Compound	Case	Theory	Remark	Result
GaN(0001), with NH2 on three in four of the top Ga atoms and NH3 on the rest, after replacing 2.9 NH2 per nm² by Br	1.05 nm² cell	r2SCAN+rVV10	a rebuilt layer, which a real surface needn't reach; the polar slab has an unscreened field	mean q_Bader(Ga) before modification, lifted surface Ga bonded to 1 added Br atoms 1.67 e; Bader charge after modification (mean), lifted surface Ga bonded to 1 added Br 1.66 e
Co(0001) slab, initially bare, with Cl surface coverage of 19.0 atoms per square nanometre	periodic surface cell, 0.63 nm² in area	r2SCAN+rVV10	a lower structure may exist; a rebuilt layer, which a real surface needn't reach	avg. Bader partial charge prior to modification, surface Co binding 2 added Cl -0.02 e; avg. Bader partial charge, surface Co carrying 2 added Cl, after modification 0.34 e; mean d(Co–Co) of intact back bonds, pre-modification, surface Co receiving 2 added Cl 2.439 Å; mean d(Co–Co) of intact back bonds, post-modification, surface Co with 2 added Cl 2.489 Å
initially clean amorphous Al₂O₃ after adsorption of 7.2 HCl/nm²	periodic surface cell, 1.11 nm² in area	r2SCAN+rVV10	a rebuilt layer, which a real surface needn't reach; one patch of a glass that a learned potential made	mean q_Bader(Al) before modification, lifted surface Al bonded to 2 added Cl atoms 2.57 e; Bader charge after modification (mean), lifted surface Al bonded to 2 added Cl 2.53 e; mean intact Al–O back-bond length prior to modification for a raised surface Al atom that binds 2 added Cl 1.759 Å; average post-modification Al–O bond distance over the unbroken backbonds of lifted surface Al coordinated to 2 added Cl 1.833 Å
tetragonal SrTiO₃(001), SrO-ended, hydroxylated and restructured, bearing OH bridged between two Sr as well as lattice OH, with 6.6 OH nm⁻² replaced by Br	periodic surface cell, 1.21 nm² in area	r2SCAN+rVV10	a rebuilt layer, which a real surface needn't reach	avg. Bader partial charge prior to modification, surface Sr binding 3 added Br 1.63 e; avg. Bader partial charge, surface Sr carrying 3 added Br, after modification 1.59 e; average initial length of the Sr–O back bonds left unbroken by the modification, for surface Sr atoms that bond to 3 added Br 2.621 Å; avg. Sr-O back bond length, modified surface, intact bonds, surface Sr with 3 added Br 2.594 Å
Br-covered InP(110) at a coverage of 2.7 Br atoms/nm², starting from the clean surface	periodic surface cell, 1.47 nm² in area	r2SCAN+rVV10	a rebuilt layer, which a real surface needn't reach	mean q_Bader(In) before modification, lifted surface In bonded to 2 added Br atoms 0.87 e; Bader charge after modification (mean), lifted surface In bonded to 2 added Br 1.16 e; mean intact In–P back-bond length prior to modification for a raised surface In atom that binds 2 added Br 2.509 Å; average post-modification In–P bond distance over the unbroken backbonds of lifted surface In coordinated to 2 added Br 2.591 Å
H-saturated Ge(111) (one H bonded to each top Ge atom) after 4.8 H per nm² has been adsorbed	periodic surface cell, 1.25 nm² in area	r2SCAN+rVV10	a rebuilt layer, which a real surface needn't reach	mean q_Bader(Ge) before modification, lifted surface Ge bonded to 3 added H atoms 0.00 e; Bader charge after modification (mean), lifted surface Ge bonded to 3 added H 0.97 e; average length of the intact Ge–Ge back bonds before surface modification, for a lifted surface Ge that binds 3 added H 2.438 Å; Ge–Ge distance following modification, averaged over the intact back bonds of a lifted surface Ge carrying 3 added H 2.414 Å
initially bare Nb(110), after adsorbing 13.0 Br per nm²	0.92 nm² cell	r2SCAN+rVV10	a rebuilt layer, which a real surface needn't reach	avg. Bader partial charge prior to modification, surface Nb binding 2 added Br -0.10 e; avg. Bader partial charge, surface Nb carrying 2 added Br, after modification 0.39 e; mean d(Nb–Nb) of intact back bonds, pre-modification, surface Nb receiving 2 added Br 2.825 Å; mean d(Nb–Nb) of intact back bonds, post-modification, surface Nb with 2 added Br 2.849 Å
initially bare Si(111), with adatoms and rest atoms (2×2), after adsorbing 11.7 I per nm²	1.53 nm² cell	r2SCAN+rVV10	a rebuilt layer, which a real surface needn't reach	mean q_Bader(Si) before modification, lifted surface Si bonded to 4 added I atoms 0.13 e; Bader charge after modification (mean), lifted surface Si bonded to 4 added I 1.25 e